Computed values

[r²SCAN] TiAs (titanium monoarsenide) [P-6m2]: average DOS within approximately ±0.2 eV of the Fermi level = 0.312 states/eV per atom, mean Fermi speed = 3.546 10⁵ m/s, DOS spin polarization near EF = 15.66 %, highest spin magnetic moment among all atomic sites = 0.700 μ_B
[r2SCAN+SOC] LiCuC2 [P4/mmm]: average DOS within approximately ±0.2 eV of the Fermi level = 0.032 states/eV per atom
[SG4] In4NAs3 [P3m1]: average DOS within approximately ±0.2 eV of the Fermi level = 0.102 states/eV per atom
[HSE12s] CoNiZnGa [I-4m2]: average DOS within approximately ±0.2 eV of the Fermi level = 0.347 states/eV per atom, mean Fermi speed = 4.230 10⁵ m/s
[SCAN+rVV10] Si2Ge3C [Imm2], +1.5% shear, axes [010] and [100]: average DOS within approximately ±0.2 eV of the Fermi level = 0.027 states/eV per atom, total energy per atom referenced to zero strain = 0.755 meV per atom, τ_shear = 0.903 GPa
[HISS] PbAgBi [P63mc], in the CdAgBi lattice: average DOS within approximately ±0.2 eV of the Fermi level = 0.222 states/eV per atom
[OFR2] MgZn2Ga3 [Cmmm]: average DOS within approximately ±0.2 eV of the Fermi level = 0.339 states/eV per atom
[r2SCAN+rVV10] LaPd2Al [Pmmn] (remark: doubtful): average DOS within approximately ±0.2 eV of the Fermi level = 0.478 states/eV per atom
[WC] TaNbWSi6 [Fmm2]: average DOS within approximately ±0.2 eV of the Fermi level = 0.264 states/eV per atom
[r²SCAN] Ga3NPSb [P3m1], at 2 GPa: average DOS within approximately ±0.2 eV of the Fermi level = 0.146 states/eV per atom
[GGA-PBEsol] ordered Si0.5Ge0.25Sn0.25 [R3m], at 8 GPa: average DOS within approximately ±0.2 eV of the Fermi level = 0.127 states/eV per atom
[HSEsol] ScCuSi [P-62m], on the lattice of ScRuSi: average DOS within approximately ±0.2 eV of the Fermi level = 0.366 states/eV per atom
[BEEF-vdW] NbCrCo [Imma], at 12 GPa: average DOS within approximately ±0.2 eV of the Fermi level = 1.365 states/eV per atom
[HSE] ZrCu2Pb2 [I4/mmm], in the ZrCu2Ge2 lattice: average DOS within approximately ±0.2 eV of the Fermi level = 0.282 states/eV per atom
[r²SCAN] InGaBAlSb4 [Pm]: average DOS within approximately ±0.2 eV of the Fermi level = 0.034 states/eV per atom
[MS0] BaPdGe3 [I4mm], -1% axial strain in the [110] direction: average DOS within approximately ±0.2 eV of the Fermi level = 0.372 states/eV per atom, total energy per atom referenced to zero strain = 0.225 meV per atom, axial stress under uniaxial loading (tensile positive) = -0.680 GPa